Simulation summary

Formula & Space group & Theory & Calculated band gap with SOC [eV] \\
\hline
monoclinic Bi1 O7 P2 & #4 & HSE06 & 0.00 \\